Calculated properties

compound	symmetry	case	theory	result
Sc2InYN4	P4/mmm	-	SevenNet-0 (machine-learned potential)	wavenumber of the lowest-lying optical phonon at the Brillouin zone centre (negative if imaginary) 105.8 1/cm
hexagonal SiC (carborundum)	P-6m2	(0001) biaxial strain, ε$_∥$ = +3.6%, ε$_⊥$ = 0	r2SCAN+rVV10	wavenumber of the lowest-lying optical phonon at the Brillouin zone centre (negative if imaginary) 61.41 1/cm
NiAl2	I4/mmm	+0.5% biaxial strain in the (001) plane	DFT (PBEsol)	wavenumber of the lowest-lying optical phonon at the Brillouin zone centre (negative if imaginary) 203.3 1/cm
orthorhombic InB$_7$N$_4$P$_4$	Pmm2	-	PET-MAD-S 1.6+D3(BJ) (machine-learned potential)	wavenumber of the lowest-lying optical phonon at the Brillouin zone centre (negative if imaginary) -46.83 1/cm
Pb3S2Se	I4/mmm	+0.5% biaxial strain in the (001) plane	DFT (PBEsol)	wavenumber of the lowest-lying optical phonon at the Brillouin zone centre (negative if imaginary) 20.19 1/cm
Cu6ZnGe	P-6m2	-	PET-OMAD-S (machine-learned potential)	wavenumber of the lowest-lying optical phonon at the Brillouin zone centre (negative if imaginary) 98.02 1/cm
Ni3Pd3Sn2	Pmm2	-	PET-OMat-S (machine-learned potential)	wavenumber of the lowest-lying optical phonon at the Brillouin zone centre (negative if imaginary) 85.27 1/cm
tungstenite (tungsten(IV) sulfide)	P6$_3$/mmc	-	rev-vdW-DF2	wavenumber of the lowest-lying optical phonon at the Brillouin zone centre (negative if imaginary) 26.34 1/cm
trigonal TiSnS$_4$	P-3m1	(0001) in-plane biaxial strain of +0.8%	PET-MAD-S 1.6+D3(BJ) (machine-learned potential)	wavenumber of the lowest-lying optical phonon at the Brillouin zone centre (negative if imaginary) 32.94 1/cm
TlSnF3	Pm-3m	-	SevenNet-l3i5 (machine-learned potential)	wavenumber of the lowest-lying optical phonon at the Brillouin zone centre (negative if imaginary) -111.8 1/cm
tetragonal Ni$_2$HgSi	P4/mmm	at 16 GPa	DFT (PBE)	wavenumber of the lowest-lying optical phonon at the Brillouin zone centre (negative if imaginary) 91.32 1/cm
Cu2GaAlO4	P-3m1	-	MACE-MPA-0 (machine-learned potential)	wavenumber of the lowest-lying optical phonon at the Brillouin zone centre (negative if imaginary) 62.42 1/cm
GaBCO	-	sheet	DFT (PBEsol)	wavenumber of the lowest-lying optical phonon at the Brillouin zone centre (negative if imaginary) 118.9 1/cm
tetragonal BaAl$_2$ZrO$_6$	P4/mmm	-	DFT (PBEsol)	wavenumber of the lowest-lying optical phonon at the Brillouin zone centre (negative if imaginary) -254.7 1/cm
C15 CaPd2	Fd-3m	-	MACE-MPA-0 (machine-learned potential)	wavenumber of the lowest-lying optical phonon at the Brillouin zone centre (negative if imaginary) 66.76 1/cm
hexagonal AgBiO$_2$	P6$_3$/mmc	-	DFT (PBEsol)	wavenumber of the lowest-lying optical phonon at the Brillouin zone centre (negative if imaginary) 10.75 1/cm; orientationally averaged electronic relative permittivity ε$_r$,∞ 6.652; static refractive index n(0) averaged over directions 2.579